Computed values

1. TiRuCoCu [Pmmm, No. 47]: MS2 calculated VBM–CBM gap 0.00 eV